First-principles data

When Rb2Ge4O7 in P-3m1 is calculated with r2SCAN, the principal component of the electric field gradient at the rubidium site is 1.75 ×10²¹ V/m², the asymmetry parameter η of the Rb EFG tensor is 0.00, the abs(CQ) for Rb is 5.64 MHz and the highest nuclear quadrupole resonance frequency of rubidium is 2.82 MHz.
We ran r2SCAN+U+rVV10 on RbMnBr3 in P63/mmc and found that its mean atomic spin moment of manganese including its induced spin density is 5 μB.